First-principles data

Within r²SCAN, a Zn atom (bonded to 4 O; to 5 O without the defect; 2.35 Å from the defect) at interstitial H (charge +1; as a hydroxyl; nearest metals Zn at 2.3 Å, Zn at 2.4 Å, Zn at 2.4 Å, Zn at 2.6 Å and Ga at 3.6 Å) in amorphous ternary oxide containing gallium and zinc in a mole ratio of 1 to 1 (remark: such values missed their lab check; a learned potential made the glass) is found to have a ⁶⁷Zn C_Q of -10.3 MHz and a quadrupolar asymmetry parameter ηQ of 0.85.